DFT results

r²SCAN predicts that a neutral Cd interstitial (Cd_i) in Cd2OS (space group P3m1) (36-atom cell) has a maximum host-atom displacement Δr_max of 0.382 Å.
r²SCAN gives a neutral Cs interstitial (Cs_i) in Cs2H6Si (space group P-3m1) (54-atom cell) a maximum host-atom displacement Δr_max of 1.140 Å.
r²SCAN gives a neutral H interstitial (H_i) in As2B5P2Sb (space group R3m) (30-atom cell) a maximum host-atom displacement Δr_max of 0.480 Å.
r²SCAN predicts that a neutral Si interstitial (Si_i) in Ge3Si2 (space group Imm2) (30-atom cell) has a maximum host-atom displacement Δr_max of 2.298 Å.
r²SCAN gives a neutral Si interstitial (Si_i) in Ge3Rh6SiSr (space group P-6m2) (33-atom cell) a maximum host-atom displacement Δr_max of 0.438 Å.
r²SCAN predicts that a neutral Ti interstitial in Ti3Bi (space group C2) (32-atom cell) has a maximum host-atom displacement Δr_max of 0.286 Å.
HSE06 gives a neutral O monovacancy (V_O) (site 2 of 4) in CaGe2MnO7 (space group C2) (33-atom cell) a maximum host-atom displacement Δr_max of 0.341 Å.
r²SCAN gives a neutral O interstitial (O_i) in AlB4Cr2V (space group Pmmm) (32-atom cell) a maximum host-atom displacement Δr_max of 0.193 Å.
r²SCAN predicts that a neutral B interstitial (B_i) in Ca4Cu (space group P-1) (30-atom cell) has a maximum host-atom displacement Δr_max of 0.702 Å.
r²SCAN gives a neutral O interstitial (O_i) in F6FeGaRb (space group P312) (27-atom cell) a maximum host-atom displacement Δr_max of 2.660 Å.
r²SCAN gives a neutral O interstitial in In6GaN7 (space group Imm2) (28-atom cell) a maximum host-atom displacement Δr_max of 0.634 Å.
r²SCAN predicts that a neutral O interstitial in Ca2Ir3PdGe4 (space group P-4m2) (30-atom cell) has a maximum host-atom displacement Δr_max of 0.295 Å.
r²SCAN gives a neutral Li interstitial (Li_i) in FeLa2LiO6 (space group R-3) (40-atom cell) (remark: not the ground state) a maximum host-atom displacement Δr_max of 0.519 Å.
r²SCAN gives a neutral Co-on-Ir antisite (Co_Ir) in CoFe4IrSi2 (space group P-4m2) (32-atom cell) a maximum host-atom displacement Δr_max of 0.080 Å.
PBEsol predicts that a neutral Ir interstitial (Ir_i) in GeIrSr2 (space group Amm2) (32-atom cell) has a maximum host-atom displacement Δr_max of 0.595 Å.
r²SCAN predicts that a neutral O interstitial (O_i) in MgSc2Zn (space group P4/mmm) (32-atom cell) has a maximum host-atom displacement Δr_max of 0.446 Å.
r²SCAN gives a neutral Au interstitial in RbAuCl4 (space group C2/c) (36-atom cell) a maximum host-atom displacement Δr_max of 0.334 Å.
r²SCAN predicts that a neutral P monovacancy (V_P) in AsCa3P2 (space group P-62m) (36-atom cell) has a maximum host-atom displacement Δr_max of 0.198 Å.
r²SCAN predicts that a neutral Sn interstitial (Sn_i) in Pd2SnSr5 (space group Fmmm) (32-atom cell) has a maximum host-atom displacement Δr_max of 2.755 Å.
HSE06 gives a neutral Se interstitial (Se_i) in Pb3SSe2 (space group C2/c) (36-atom cell) a maximum host-atom displacement Δr_max of 1.125 Å.
r²SCAN gives a neutral N interstitial in Ga3B3NAs5 (space group P2) (24-atom cell) a maximum host-atom displacement Δr_max of 0.586 Å.
r²SCAN predicts that a neutral La interstitial (La_i) in Ge3La4 (space group I-43d) (28-atom cell) has a maximum host-atom displacement Δr_max of 0.391 Å.
r²SCAN predicts that a neutral C interstitial in alpha-MoB2 (space group P6/mmm) (24-atom cell) has a maximum host-atom displacement Δr_max of 0.426 Å.
r²SCAN predicts that a neutral Hf interstitial (Hf_i) in Hf2N3Sr (space group Immm) (30-atom cell) has a maximum host-atom displacement Δr_max of 0.477 Å.
r²SCAN gives a neutral O interstitial (O_i) in Cu2Hf3Zn9 (space group C2/m) (28-atom cell) a maximum host-atom displacement Δr_max of 0.365 Å.
r²SCAN gives a neutral Sr interstitial (Sr_i) in H5NiSr2 (space group I4mm) (32-atom cell) a maximum host-atom displacement Δr_max of 0.309 Å.
PBEsol gives a neutral Sb interstitial in In3AsSb2 (space group Cm) (24-atom cell) a maximum host-atom displacement Δr_max of 1.504 Å.
r²SCAN gives a neutral Rb-on-Ag antisite in RbKAgP (space group P21/m) (32-atom cell) a maximum host-atom displacement Δr_max of 0.479 Å.
r²SCAN gives a neutral H interstitial (H_i) in CaCoO8S2 (space group C2/m) (36-atom cell) a maximum host-atom displacement Δr_max of 0.271 Å.
PBEsol gives a neutral As interstitial (As_i) in As2In3P (space group P-3m1) (24-atom cell) a maximum host-atom displacement Δr_max of 2.431 Å.
r²SCAN predicts that a neutral H interstitial (H_i) in AuK5O2Pt (space group P4/mmm) (36-atom cell) has a maximum host-atom displacement Δr_max of 0.253 Å.
r²SCAN predicts that a neutral Bi interstitial in TaBi6O12 (space group R-3) (38-atom cell) has a maximum host-atom displacement Δr_max of 0.702 Å.